DFT results

We ran r2SCAN on zinc tantalate (C2/m, #12) (on the lattice of CdTa2O6) and found that its average nearest-neighbor distance is 1.905 Å and its average nearest-neighbor distance at the 6-coordinate Zn site is 2.282 Å. We ran PBEsol on NiPtPd$_8$Bi$_2$ (C2/m, #12) (at 1.5 GPa) and found that its near-Fermi-level density of states (DOS, window half-width ≈ 0.4 eV) is 0.875 states/eV per atom. When Lu$_2$S$_2$BrI (Pmm2, #25) is calculated with rVV10, the conduction-band effective mass is 0.59 m_0. When Ag$_2$ZnCd (I$\bar{4}$m2, #119) (on the lattice of Ag2ZnIn) is calculated with r²SCAN+D3(BJ), the near-Fermi-level density of states (DOS, window half-width ≈ 0.2 eV) is 0.278 states/eV per atom and the ⟨v$_F$⟩ is 13.43 10⁵ m/s. When Ti2InSi (P4/mmm) is calculated with LAK, the near-Fermi-level density of states (DOS, window half-width ≈ 0.2 eV) is 0.481 states/eV per atom. We ran PET-OMAD-S (machine-learned potential) on PtAu$_3$ (Pmm2, #25) and found that its V/N is 16.4 Å3/atom. When TiWNi$_2$Zn$_2$ (P$\bar{3}$m1, #164) is calculated with WC, the near-Fermi-level density of states (DOS, window half-width ≈ 0.2 eV) is 0.434 states/eV per atom. We ran r2SCAN on InGa5B2Sb8 (R3m) (-2% uniaxial strain along [11-20]) and found that its mean transverse normal strain is 0.440 %. When Ag4Al4S5O3 (P1) is calculated with r2SCAN, the conduction-band effective mass is 0.29 m_0. We ran PBEsol on HfZrAu$_2$ (P4mm, #99) and found that its K$_0$ is 151 GPa. We ran r²SCAN+SOC on MgRuIrGa (F$\bar{4}$3m, #216) (on the lattice of MgRuIrSn) and found that its near-Fermi-level density of states (DOS, window half-width ≈ 0.2 eV) is 0.902 states/eV per atom and its ⟨v$_F$⟩ is 4.615 10⁵ m/s. When TaGaSCl$_4$ (C2, #5) is calculated with LDA (remark: doubtful: it includes the strain energy of another functional's geometry), the ΔE$_f$ is -1.19 eV atom⁻¹. When TlAlPAs (R3m) (on the lattice of InAlPAs) is calculated with SevenNet-l3i5 (machine-learned potential), the lowest optical phonon frequency at Γ (imaginary shown as negative) is 37.44 cm-1. When InGa$_2$NAs$_2$ (Cm, #8) is calculated with r2SCAN, the ΔE$_f$ is -0.24 eV atom⁻¹. When Zr$_4$RuCu (Cmmm, #65) is calculated with HSE06, the near-Fermi-level density of states (DOS, window half-width ≈ 0.2 eV) is 0.505 states/eV per atom. When TlPbGaH$_6$ (P3m1, #156) is calculated with PBEsol, the V/N is 13.1 Å3/atom. We ran HSE06 on L12 Mn$_3$Ge (-2.4% uniaxial strain along [001]) (remark: doubtful) and found that its V/N is 16.7 Å3/atom. When CrNi (P4/mmm, #123) is calculated with r2SCAN, the crystal density is 8.534 g cm⁻³, the average nearest-neighbor distance is 2.404 Å, the unit-cell parameter a is 2.404 Å, the c-axis length is 3.728 Å and the average nearest-neighbor distance at the 12-coordinate Cr site is 2.483 Å. When Mg4SiSn (P4/mmm) is calculated with LDA, the ΔE$_f$ is -0.12 eV atom⁻¹. We ran PET-OMAD-S (machine-learned potential) on CuAu-ordered InCuS2 (P-4m2) and found that its K$_0$ is 73 GPa. In the lab, InCuS2 (chalcopyrite, I-42d) shows a bulk modulus of 71.1 GPa. We ran r²SCAN+D4 on copper(I) tetracyanoborate (P$\bar{4}$3m, #215) (-4.5% uniaxial strain along [001]) (remark: without LO-TO splitting) and found that its maximum zone-center phonon frequency (no LO-TO splitting) is 2330 cm-1. We ran HSE06 on hexagonal WC (P-6m2) (+2.4% uniaxial strain along [0001]) (remark: without LO-TO splitting) and found that its maximum zone-center phonon frequency (no LO-TO splitting) is 626 cm-1. When Li$_3$BiS$_4$ (I$\bar{4}$2m, #121) is calculated with r²SCAN+SOC, the ΔE$_f$ is -0.84 eV atom⁻¹. When chalcopyrite cadmium silicon phosphide is calculated with HSE06, the calculated minimum vertical band gap is 2.038 eV. In the lab, it shows a smallest direct gap of 2.65 eV (chalcopyrite, 293 K, thermoreflectance).